First-principles data

rev-vdW-DF2 predicts that Sr$_{3}$Bi$_{4}$I$_{2}$ (strontium bismuth iodide) (space group I4/mmm, tetragonal) has an average volume per atom of 36.1 Å^3/atom.
r²SCAN gives Nd$_{6}$Ti$_{8}$O$_{25}$ (neodymium titanium oxide) (space group P-1, triclinic) an average volume per atom of 12.6 Å^3/atom.
r²SCAN gives LiScAl$_{2}$ intermetallic (space group F-43m, cubic) a magnetic moment per atom of 0.00 μB per atom.
a calculation of effective masses (r²SCAN on HSE06+D3's structure, without spin-orbit coupling) gives vacancy-ordered double perovskite cesium hexabromopalladate(IV) a hole effective mass in the lightest direction of 1.64 m_0, a maximum eigenvalue of the hole effective-mass tensor of 1.64 m_0, a VB1–VB2 splitting at the VBM of 0.00 eV, a minimum energy separation to the next conduction band for states near the CBM of 0.85 eV, a minimum splitting between the top two valence bands near the VBM of 0.00 eV and a maximum electron or hole effective mass over all directions (r2SCAN) of 1.64 m_0.
r²SCAN gives SmTeBr (space group Pnma, orthorhombic) a formation energy of -1.86 eV atom⁻¹.
r²SCAN predicts that Pb$_{2}$GaNbO$_{6}$ (lead gallium niobium oxide) (space group Cm, monoclinic) has a density ρ of 8.68 g/cc, an E$_{compound}$ − E$_{competing}$ phases of 46 meV atom⁻¹ and a cohesion energy of 5.24 eV atom⁻¹.
r²SCAN+rVV10 predicts that 2H-niobium disulfide has an average volume per atom of 19.6 Å^3/atom.
r²SCAN gives Ga$_{2}$GeO$_{5}$ (space group P-1, triclinic) an electron effective mass of 0.30 m_0.
HSE gives Mg$_{3}$ZnO$_{4}$ (magnesium zinc oxide) (space group I4/mmm, tetragonal) a magnetic moment per atom of 0.00 μB per atom.
r²SCAN gives LiRuP (space group P4/nmm) an average volume per atom of 15.2 Å^3/atom.
r²SCAN+rVV10 gives CsTlBr$_{2}$ (cesium thallium bromide) (space group Amm2, orthorhombic) a formation energy of -1.47 eV atom⁻¹.
r²SCAN+rVV10 predicts that SrGa2Se4 (space group I422) has an average volume per atom of 26.4 Å^3/atom.